Within SG4, ilmenite-type ZnSiO3 [R-3] (+2% biaxial strain in the (10-10) plane, other dimensions held) (remark: doubtful) is found to have a hole mass (harmonic mean over directions) of 1.952 m_e.
rhombohedral Au2Ag3 [R-3m] was studied in EAM (force field), where its bulk modulus equals 122 GPa.
orthorhombic BAlN2 [Pca21] (+3% biaxial strain in the (001) plane) was studied in TPSS, where its calculated band gap equals 4.08 eV.
Within DFT (r2SCAN), hexagonal TiMoCo6 [P-6m2] (-3% biaxial strain in the (0001) plane) is found to have a density of states within about 0.2 eV of the Fermi level of 0.759 states/eV per atom and a mean in-plane stress, positive in tension of -19.53 GPa.
Within optB88-vdW, tetragonal CsRbBrI [P4/mmm] is found to have a lowest optical phonon at the zone centre (negative if imaginary) of 32.01 cm⁻¹.
Within DFT (PBEsol), orthorhombic FeCuSn [Cmcm] is found to have a volume of 14.3 Å³/atom.
monoclinic Cu4Ni2SiGeO10 [Cm] was studied in DFT (PBEsol) (remark: doubtful: two programs disagree under PBEsol), where its net moment equals 0.23 μB/atom.
Within AK13, RbK4CuAs2 [R-3m] is found to have a mean electronic relative permittivity of 4.475 and a long-wavelength refractive index (mean over directions) of 2.115.
InSb5Te9 [P3m1] was studied in PET-OMAD-S+D3(BJ) (machine-learned potential), where its lowest optical phonon at the zone centre (negative if imaginary) equals 22.24 cm⁻¹.
monoclinic B4NP2As [Pm] was studied in DFT (PBEsol), where its lowest optical phonon at the zone centre (negative if imaginary) equals 153.8 cm⁻¹.
tetragonal Fe7Sn [I4/mmm] was studied in MS0, where its net moment equals 2.18 μB/atom.
trigonal NbW2MoS8 [P3m1] (-2.4% uniaxial strain along [1-100]) was studied in DFT (r2SCAN), where its calculated band gap equals 0.00 eV.
Within DFT (r2SCAN), orthorhombic PdSiTe [Pca21] is found to have a calculated band gap of 0.00 eV.
cubic PbCa3O4 [Pm-3m] was studied in DFT (PBEsol), where its mean electron mass equals 0.70 m_e.
Within DFT (LDA), monoclinic C6H9GaF3NO [P21/c] (remark: doubtful: it includes the strain energy of another functional's geometry) is found to have an energy of formation of -0.78 eV/atom.
tetragonal LaNi2Sb2 [I4/mmm] was studied in PBEsol+DMFT, where its calculated band gap equals 0.00 eV.
monoclinic PbSnBeSe3 [P21/m] was studied in optB86b-vdW, where its calculated smallest direct gap equals 1.222 eV.
Within r²SCAN+D3(BJ), Se [Cmme] (at 6 GPa) is found to have a longest distance from Se to its first shell of neighbours of 2.225 Å and a change in volume of -27.21 %.
Mn2RuGa [P4/mmm] was studied in DFT (PBEsol) (remark: not the ground state), where its orbital moment of the most magnetic element equals 0.025 μB.
trigonal TiS2O6 [P-3m1] (on the lattice of ZrS2O6) was studied in HSE06+D3(BJ), where its onset of strong absorption (10 per μm) equals 3.498 eV, its reflectance at 589 nm equals 13.35 %, its refractive index at 589 nm equals 2.151, its extinction coefficient at 589 nm equals 0.000, its refractive index at 193 nm equals 0.667 and its extinction coefficient at 193 nm equals 0.877.
Within evGW0@r²SCAN, trigonal HfSnPtSe6 [P3m1] is found to have a calculated smallest direct gap of 1.738 eV.
Within DFT (PBEsol), tetragonal Pb2GaO3Br [P4/nmm] (at 9 GPa) is found to have a hole mass (harmonic mean over directions) of 0.625 m_e.
Ta2W3 [R-3m] (-3% uniaxial strain along [0001]) was studied in DFT (PBEsol), where its density of states within about 0.2 eV of the Fermi level equals 0.507 states/eV per atom, its energy relative to the unstrained cell equals 15.78 meV/atom and its uniaxial stress, positive in tension equals -10.29 GPa.
Within HSE12s, trigonal RaMnWO6 [P312] (at 6 GPa) is found to have a largest spin moment on one atom of 3.048 μB.
monoclinic AuNiO2 [C2/c] was studied in AM05, where its density of states within about 0.2 eV of the Fermi level equals 0.507 states/eV per atom, its spin polarisation near the Fermi level equals 5.22 % and its largest spin moment on one atom equals 0.576 μB.
Within hybrid DFT (HSE06), triclinic Li2AgAuP4 [P1] is found to have a calculated smallest direct gap of 1.102 eV.
SrRuO3 [I4/mcm] was studied in SevenNet-0 (machine-learned potential), where its energy of formation equals -1.80 eV/atom.
Within PBEsol+DMFT, Mo2V2C3 [R3m] (at 8 GPa) is found to have a largest lasting moment of a d shell in the paramagnet of 0.181 μB, a largest instantaneous moment of a d shell of 1.751 μB and a mass enhancement of the quasiparticles of 1.171.
Within PET-OMat-S+D3(BJ) (machine-learned potential), C10H12Br2CuN4O2 [P-1] (at 2 GPa) (remark: without LO-TO splitting) is found to have a top optical phonon of 3164 cm-1.
Within PET-OMat-S (machine-learned potential), trigonal KGaBiH [P3m1] is found to have an energy of formation of -0.24 eV/atom.
trigonal In8P4As3Sb [P3m1] was studied in DFT (PBEsol), where its energy of formation equals -0.15 eV/atom.
Within DFT (PBEsol), Ba4AsTe2I [I4/mmm] (on the lattice of Ba4SbTe2I) is found to have a hole mass (harmonic mean over directions) of 0.472 m_e, a shear modulus (Hill average) of 15.53 GPa, a Young's modulus (Hill average) of 38.65 GPa, an elastic constant C11 of 63.06 GPa and an elastic constant C12 of 7.18 GPa.